Calculated properties

## OH-terminated a-MoO3 (4.1 OH/nm²) as a model for molybdenum native oxide, reaction O-[C6H11]* + Hf(NMe2)4 → O-Hf(NMe2)3* + [C6H11]NMe2 (Hf(NMe2)4 = tetrakis(dimethylamido)hafnium) at a full inhibitor layer of 3-hexyne (bound by hexyne + H* → C6H11*; 2.7 per nm²), less one molecule per cell,, 1.46 nm² cell
optB88-vdW//r2SCAN+rVV10 results
remark: not checked against measurements; from a constrained structure, not a true saddle; its electronic state is in doubt; one patch of a glass that a learned potential made
transition-state energy relative to the separated reactants: 0.01 eV
barrier height measured from the adsorbed state: 1.43 eV

## model Ru native oxide: disordered RuO2 overlayer on Ru(0001), 3.8 OH per nm², MoO2Br2 adsorbed, 1.57 nm² cell
r2SCAN+rVV10 results
remark: includes a change of the surface's moments; one patch of a glass that a learned potential made; the adsorbed molecule has a nearly broken bond
nearest-neighbor distance from the molecule's Mo to surface O: 1.93 Å
nearest-neighbor distance from the molecule's Br to surface Ru: 2.49 Å
nearest-neighbor distance from the molecule's O to surface Ru: 1.99 Å
Δd_max(Mo–Br)/d0 upon adsorption: 21 %
Q_Bader(adsorbate): -0.03 e

## amorphous Al2O3 with 7.2×10¹⁴ OH/cm², reaction O-H* + MoO2(acac)2 → O-MoO2(acac)* + Hacac (MoO2(acac)2 = bis(acetylacetonato)dioxomolybdenum) at a full inhibitor layer of acetylacetone (enol) (bound by Hacac + OH* → C5H7O2* + H2O; 3.6 per nm²), less one molecule per cell,, 1.11 nm² cell, gas at 10 Pa
transition-state theory on HSE06-D3(BJ)//r2SCAN+rVV10 results
remark: not checked against measurements; from a constrained structure, not a true saddle; one patch of a glass that a learned potential made; the inhibitors move aside, over an unknown barrier; the slab has a lower form; the top may be a constrained point on the way into the layer; with estimated vibrations
log10 of the rate constant of the reverse reaction in s⁻¹ at 250 °C: 5.7
log10 of the fraction of impinging molecules that react at 250 °C: -10.0

## clean (0001) facet of Ru, H2 adsorbed on a full inhibitor layer of benzaldehyde (bound by benzaldehyde → C7H5O* + ½ H2; 2.5 per nm²), 1.57 nm² cell
r2SCAN+rVV10 results
remark: this method missed its lab check on layers' densities and losses; includes a rearrangement of the surface
energy change on adsorption of the intact molecule (negative if bound): -0.15 eV

## uncovered cubic TaN(100) in a distorted form, reaction Hacac → C5H8O2* (in which its C bonds to the surface's N; Hacac = acetylacetone (enol)), 1.54 nm² cell
rev-vdW-DF2//r2SCAN+rVV10 results
remark: r2SCAN+rVV10 missed its lab check on barriers; a structure isn't fully relaxed; its electronic state is in doubt; the ideal slab's distortion is peculiar to this cell
barrier height measured from the adsorbed state: 1.78 eV
transition-state energy relative to the separated reactants: -1.24 eV

## model SiOCH: methylated a-SiO2, 2.8 Si-CH3 nm⁻², 1.4 OH nm⁻², reaction O-[C3H9Si]* + Mn(iPr-amd)2 → O-Mn(iPr-amd)* + [C3H9Si]iPr-amd (Mn(iPr-amd)2 = bis(N,N'-diisopropylacetamidinato)manganese) at a full inhibitor layer of (dimethylamino)trimethylsilane (bound by SiMe3(NMe2) + H* → SiC3H9* + C2H7N; 0.7 per nm²), 1.45 nm² cell, gas at 10 Pa
transition-state theory on optB88-vdW//r2SCAN+rVV10 results
remark: not checked against measurements; one patch of a glass that a learned potential made; the slab may have a lower form; with estimated vibrations
log10 of the forward rate constant from the adsorbed state (s⁻¹) at 250 °C: -12.5

## clean (110) facet of Mo, reaction C2H5S* → C2H4 + SH* at a full inhibitor layer of diethyl disulfide (bound by Et2S2 → 2 C2H5S*; 2.6 per nm²), 1.54 nm² cell
rev-vdW-DF2//r2SCAN+rVV10 results
remark: r2SCAN+rVV10 missed its lab check on layers' densities and losses; from a constrained structure, not a true saddle; the saddle may be that of another motion
energy barrier to reaction: 0.92 eV

## clean (111) facet of Cu, TiI4 adsorbed, 0.88 nm² cell
rev-vdW-DF2//r2SCAN+rVV10 results
remark: this method missed its lab check on desorption
energy change on adsorption of the intact molecule (negative if bound): -2.26 eV

## hydroxylated wurtzite ZnO(0001), with 5.6 bridging OH per nm², reaction [C6H6N]* + MoO2Cl2 → Cl* + [C6H6N]MoO2Cl at a full inhibitor layer of aniline (bound by aniline + OH* → C6H6N* + H2O; 4.9 per nm²), less one molecule per cell,, 1.44 nm² cell
r2SCAN+rVV10 results
remark: an unconfirmed saddle; the polar slab has an unscreened field
reacting Mo-N distance at the transition state: 2.83 Å
reacting Cl-Zn distance at the transition state: 2.42 Å
reacting Mo-Cl distance at the transition state: 2.88 Å

## amorphous HfO2 with 6.7×10¹⁴ OH/cm², reaction O-H* + Hf(OiPr)4 → O-Hf(OiPr)3* + iPrOH (Hf(OiPr)4 = tetraisopropoxohafnium) at a full inhibitor layer of bis(dimethylamino)dimethylsilane (bound by SiMe2(NMe2)2 + H* → SiC4H12N* + C2H7N; 1.7 per nm²), 1.19 nm² cell
r2SCAN+rVV10 results
remark: not checked against measurements; a surface atom is drawn up, over an unknown barrier; one patch of a glass that a learned potential made
adsorbed-product state energy with respect to the isolated reactants: -0.38 eV
overall reaction energy, separated reactants to separated products: 0.46 eV

## amorphous WO3 with an OH density of 4.1 nm⁻², as a model of native W oxide, reaction O-[C5H13O2Si]* + MoCl5 → O-MoCl4* + [C5H13O2Si]Cl at a full inhibitor layer of trimethoxy(propyl)silane (bound by Si(nPr)(OMe)3 + H* → SiC5H13O2* + CH4O; 2.0 per nm²), less one molecule per cell,, 1.46 nm² cell, gas at 10 Pa
transition-state theory on rev-vdW-DF2//r2SCAN+rVV10 results
remark: not checked against measurements; an unconfirmed saddle; one patch of a glass that a learned potential made; with estimated vibrations
log10 of the forward rate constant from the adsorbed state (s⁻¹) at 400 °C: 1.9

## (OH + H)/Si(100)-(2×1) (1 OH and 1 H per dimer, all OH on the same side of the row), reaction O-H* + HfCp(NMe2)3 → O-Hf(C5H5)(NMe2)2* + HNMe2 (HfCp(NMe2)3 = (cyclopentadienyl)tris(dimethylamido)hafnium), 1.18 nm² cell, gas at 10 Pa
transition-state theory on HSE06-D3(BJ)//r2SCAN+rVV10 results
remark: r2SCAN+rVV10 missed its lab check on sticking probabilities
log10 of the rate constant of the reverse reaction in s⁻¹ at 250 °C: 7.4
log10 of the fraction of impinging molecules that react at 250 °C: 0.0

## clean TiN(100), bis(cyclopentadienyl)nickel adsorbed on a full inhibitor layer of butanethiol (bound by BuSH → C4H9S* + ½ H2; 5.6 per nm²), 1.78 nm² cell
r2SCAN+rVV10 results
remark: not checked against measurements; the reference layer relaxed to a lower form
energy change on adsorption of the intact molecule (negative if bound): -0.40 eV

## amorphous Si3N4 with 4.3 NH2 and 4.3 NH per nm², reaction [C8H17O3P]H* + Hf(NMe2)4 → [C8H17O3P]Hf(NMe2)3* + HNMe2 (Hf(NMe2)4 = tetrakis(dimethylamido)hafnium) at a full inhibitor layer of octylphosphonic acid (bound by OctPO3H2 + NH2* → PC8H18O3* + NH3; 4.3 per nm²), less one molecule per cell,, 1.16 nm² cell
rev-vdW-DF2//r2SCAN+rVV10 results
remark: not checked against measurements; from a constrained structure, not a true saddle; its edge-sharing tetrahedra may be unusually reactive; one patch of a glass that a learned potential made; the reference layer relaxed to a lower form; the slab has a lower form
transition-state energy relative to the separated reactants: 0.83 eV
barrier height measured from the adsorbed state: 1.44 eV

## amorphous Ta2O5 with 4.7×10¹⁴ OH/cm², reaction [C2H3O2]H* + Ru(EtCp)2 → [C2H3O2]Ru(EtCp)* + EtCpH (Ru(EtCp)2 = bis(ethylcyclopentadienyl)ruthenium) at a full inhibitor layer of acetic acid (bound by AcOH + OH* → C2H3O2* + H2O; 3.9 per nm²), 1.27 nm² cell, gas at 10 Pa
transition-state theory on optB88-vdW//r2SCAN+rVV10 results
remark: not checked against measurements; one patch of a glass that a learned potential made; the reference layer relaxed to a lower form; the slab has a lower form; with estimated vibrations
log10 of net reaction events per site per second at 150 °C, disregarding competing reactions: -6.5
log10 of net reaction events per site per second at 250 °C, disregarding competing reactions: -5.4
log10 of net reaction events per site per second at 350 °C, disregarding competing reactions: -4.6

## hydroxylated hexagonal La2O3(0001), with 10.0 OH per nm², reaction Ru(tmm)(CO)3 → RuC7H6O3* (in which the surface's O-H bond parts; Ru(tmm)(CO)3 = tricarbonyl(trimethylenemethane)ruthenium), 1.20 nm² cell
optB88-vdW//r2SCAN+rVV10 results
remark: r2SCAN+rVV10 missed its lab check on barriers; includes a rearrangement of the surface; the slab has a lower form; the surface has many forms, and lower ones may exist
barrier height measured from the adsorbed state: 0.58 eV

## clean (110) facet of W, reaction Hf(NEtMe)4 → C12H31HfN4* + H* (by C-H scission; Hf(NEtMe)4 = tetrakis(ethylmethylamido)hafnium) at a full inhibitor layer of aniline (bound by aniline → C6H6N* + ½ H2; 2.7 per nm²), less one molecule per cell,, 1.48 nm² cell
r2SCAN+rVV10 results
remark: not checked against measurements; an unconfirmed saddle
transition-state energy relative to the separated reactants: -0.70 eV
barrier height measured from the adsorbed state: 0.54 eV
transition-state energy difference between the inhibited and uninhibited surfaces (inhibited − uninhibited, each at its best site): 2.71 eV

## clean (001) surface of C54-type TiSi2, (cyclopentadienyl)trimethoxohafnium adsorbed, 1.57 nm² cell
rev-vdW-DF2//r2SCAN+rVV10 results
remark: not checked against measurements; the slab has a lower form
energy change on adsorption of the intact molecule (negative if bound): -3.27 eV

## Cu2O(100) with 5.6 bridging OH per nm² (a model of copper's native oxide), carrying the product of Ru(C6H6)(chd) → C12H13Ru* + H* (by C-H scission, and then H2O leaves to the gas, taking the surface's OH with it), reaction Ru(chd)(C6H5)* + H2 → Ru(C6H5)(H2)* + chd (with the co-reactant's H-H bond parted), 1.43 nm² cell, gas at 10 Pa
transition-state theory on HSE06-D3(BJ)//r2SCAN+rVV10 results
remark: not checked against measurements; the precursor's own reaction is doubtful; with estimated vibrations
Ea for desorption of the gaseous product (Arrhenius, 250 °C): 0.75 eV
log10 of the rate coefficient for desorption of the gaseous product in s⁻¹ at 250 °C: 8.9

## monoclinic ZrO2(-111), hydroxylated (4.5 bridging OH per nm²), reaction O-H* + MoO2Cl2 → O-MoO2Cl* + HCl at a full inhibitor layer of butanethiol (bound by BuSH + OH* → C4H9S* + H2O; 3.0 per nm²), 1.33 nm² cell
rev-vdW-DF2//r2SCAN+rVV10 results
remark: not checked against measurements; from a constrained structure, not a true saddle; the products lie above the transition state
transition-state energy relative to the separated reactants: -0.76 eV
transition-state energy difference between the inhibited and uninhibited surfaces (inhibited − uninhibited, each at its best site): 0.96 eV

## OH/H2O-terminated GaN(0001), with OH on 3/4 and H2O on 1/4 of the topmost Ga atoms, inhibitor layer of butanethiol (bound by BuSH + OH* → C4H9S* + H2O), 1.05 nm² cell
HSE06-D3(BJ)//r2SCAN+rVV10 results
remark: r2SCAN+rVV10 missed its lab check on layers' densities and losses; the slab has a lower form; this layer may not form
incremental reaction energy per molecule from 0 to 1 molecules per nm²: -0.47 eV

## bare Ru(0001) versus hydroxylated monoclinic HfO2(-111), with 2.3 terminal OH and 2.3 bridging OH per nm², initial uptake of bis(ethylcyclopentadienyl)ruthenium with no inhibitor, precursor at 10 Pa
transition-state theory on rev-vdW-DF2//r2SCAN+rVV10 (no better than guessing on published processes) results
remark: this method missed its lab check on sticking probabilities; first steps on ideal surfaces, not a film's selectivity; this approach missed its lab check on selectivity; uptake on Ru(0001) may be too high; uptake on crystalline HfO2 may be too high
log10 of the uptake rate on Ru(0001) over that on crystalline HfO2 (150 °C): 19.3
log10 of the uptake rate on Ru(0001) over that on crystalline HfO2 (250 °C): 15.7
log10 of the uptake rate on Ru(0001) over that on crystalline HfO2 (350 °C): 13.9

## bare Co(0001), reaction CoCp2 → Co(C5H5)* + C5H5* (CoCp2 = bis(cyclopentadienyl)cobalt) at a full inhibitor layer of acetic acid (bound by AcOH → C2H3O2* + ½ H2; 6.8 per nm²), less one molecule per cell,, 1.47 nm² cell
optB88-vdW//r2SCAN+rVV10 results
remark: not checked against measurements; a structure isn't fully relaxed; from a constrained structure, not a true saddle; the inhibitors move aside, over an unknown barrier
transition-state energy relative to the separated reactants: 3.39 eV
transition-state energy difference between the inhibited and uninhibited surfaces (inhibited − uninhibited, each at its best site): 4.22 eV

## clean NiAl(110), reaction Ru(dmbd)(CO)3 → C9H9O3Ru* + H* (by C-H scission; Ru(dmbd)(CO)3 = tricarbonyl(2,3-dimethylbutadiene)ruthenium), 0.92 nm² cell
r2SCAN+rVV10 results
remark: this method missed its lab check on barriers; other bonds change too
transition-state energy relative to the separated reactants: -0.62 eV

## wurtzite CoO(0001) with 5.7 bridging OH per nm² (a model of native cobalt oxide), reaction O-H* + Mo(cht)(CO)3 → O-Mo(CO)3(cht·H)* (Mo(cht)(CO)3 = tricarbonyl(cycloheptatriene)molybdenum), 1.40 nm² cell
r2SCAN+rVV10 results
remark: this method missed its lab check on barriers
transition-state energy relative to the separated reactants: -0.13 eV